Computed values

Zr₂Ni(101) surface (No. 140), 10.0 Å film by r²SCAN -> electronic DOS in a window of about ±0.2 eV centered on the Fermi energy 1.036 states/eV per atom
hexagonal ReB₂ by GGA-PBE -> electronic DOS in a window of about ±0.2 eV centered on the Fermi energy 0.217 states/eV per atom